SevenNet-l3i5 (machine-learned potential) run on LuInGa2O6 (space group P-3m1) (remark: without LO-TO splitting) finished: highest optical phonon frequency at Γ = 641 cm-1
PBE+D3 run on α-SnO (space group P4/nmm), -1.5% biaxial strain in the (001) plane (remark: without LO-TO splitting) finished: highest optical phonon frequency at Γ = 499 cm-1
GGA-PBE run on RuAl2 (space group I4/mmm), -0.5% uniaxial strain along [100] (remark: without LO-TO splitting) finished: highest optical phonon frequency at Γ = 439 cm-1
GGA-PBEsol run on Al2AsSb (space group Pmn21), on the lattice of Ga2AsSb (remark: without LO-TO splitting) finished: highest optical phonon frequency at Γ = 365 cm-1